Compound & Space group & Case & Functional & Remark & net magnetic moment μ [Bohr magnetons per atom] \\
\hline
SrFe$_{2}$O$_{6}$ & P$\bar{3}$1m & constrained to the SrRu$_{2}$O$_{6}$ lattice & PBEsol0 & - & 0.67 \\
AlCoCuNi & Pmmm & - & MS-PBEl & - & 0.26 \\
MoFe$_{2}$ScN & P4/mmm & - & r2SCAN+rVV10 & not the ground state & 0.85 \\
CoC$_{2}$N$_{2}$S$_{2}$ & P$\bar{1}$ & - & vdW-DF-C09 & - & 0.00 \\
BaCrF$_{6}$ & R$\bar{3}$m & at p = 8 GPa & DFT-LDA & - & 0.25 \\
CoNiF$_{2}$Br$_{2}$ & Pm & - & LDA+U & - & 0.83 \\
Fe$_{4}$Ga$_{3}$ & I4/mmm & constrained to the Fe$_{4}$Al$_{3}$ lattice & BLYP & - & 1.21 \\
NbVCN & P$\bar{6}$m2 & - & WC & - & 0.13 \\
Ti$_{2}$Zn & P6$_{3}$/mmc & constrained to the Ti$_{2}$Al lattice & HSE & doubtful: the cells may be in different spin or electronic states, so their differences needn't come from the stated change & 0.69 \\
AgNi$_3$N & Pm-3m & -3% (001) biaxial strain & TM & - & 0.12 \\
VFeBi & P6$_{3}$/mmc & - & PBEsol+SOC & doubtful & 0.50 \\
Co$_{8}$Sn & I4/mmm & - & PBEsol+SOC & - & 1.29 \\
TiBiS$_{2}$ & P$\bar{6}$m2 & - & HSE & - & 0.23 \\
FeMn2Pt & P4/mmm & - & PBEsol+SOC & doubtful & 0.45 \\
KGdPo$_{2}$ & P6$_{3}$/mmc & - & DD-RSH-CAM & - & 1.75 \\
K2NiF4-type Sr$_{2}$VO$_{4}$ & - & - & DFT-LDA & - & 0.11 \\
Pb$_{2}$NiF$_{6}$ & P$\bar{3}$ & constrained to the Sn$_{2}$NiF$_{6}$ lattice & HSE & - & 0.22 \\
BaMn$_{2}$BiAs & I4mm & - & DFT-LDA & not the ground state & 0.79 \\
Fe$_{3}$GaSi$_{2}$ & P6/mmm & - & DFT-LDA & - & 0.00 \\
VCo$_{3}$Al$_{2}$ & P4/mmm & +2.4% [001] uniaxial strain & HSE & - & 0.43 \\
CoCu$_{2}$In & P4/mmm & constrained to the PdCu$_{2}$In lattice & SCAN & - & 0.46 \\
MnCu$_{8}$ & I4/mmm & constrained to the MnPt$_{8}$ lattice & HSE & - & 0.52 \\
CoNiSi2 & P4mm & on the lattice of PtNiSi2 & GGA-PBEsol & - & 0.05 \\
Fe3Cu & I4/mmm & - & r2SCAN+SOC & - & 2.11 \\
Y2MnZnC & P4/mmm & - & GAM & - & 0.64 \\
KIrF$_{6}$ & R$\bar{3}$m & - & mTASK & - & 0.25 \\
ScZrNi$_{2}$ & Fm$\bar{3}$m & constrained to the ScZrRu$_{2}$ lattice & AM05 & - & 0.00 \\
TiW$_{2}$Mo$_{2}$C$_{5}$ & P3m1 & - & GGA-PBEsol & - & 0.06 \\
ordered MnS$_{0.8}$Se$_{0.2}$ & Cm & constrained to the Cd$_{5}$S$_{4}$Se lattice & WC & - & 2.50 \\
VFe$_{2}$ScN & P4/mmm & - & HSE & - & 0.30 \\
La2MnO4 & I4/mmm & at 16 GPa & AM05+U & - & 0.00 \\
VTe$_{2}$ & P$\bar{3}$m1 & - & rVV10 & - & 0.39 \\